Q: What does DFT (PBE) give for Cd5S3SeTe [Imm2] (at 2 GPa)?
A: The length of lattice vector a is 4.288 Å, the cell length b is 4.288 Å, the lattice parameter c is 30.02 Å, the mass density is 5.203 g/cm³, the average nearest-neighbor distance is 2.589 Å and the shortest S–X distance (X in the first shell) is 2.554 Å.

Task: estimate the SevenNet-l3i5 (machine-learned potential) result for Zn4SnSiO8 [F-43m] (remark: without LO-TO splitting).
Answer: highest phonon wavenumber at q = 0 (without LO–TO splitting) 718 cm^-1

Q: What does DFT (r2SCAN) give for C₄TaTiV₂ [No. 13] (+1.5% biaxial (100) strain at constant perpendicular cell length)?
A: The computed band gap is 0.00 eV.

Task: estimate the MACE-MPA-0 (machine-learned potential) result for CrIr₃ [No. 221] (remark: without LO-TO splitting).
Answer: highest phonon wavenumber at q = 0 (without LO–TO splitting) 183 cm^-1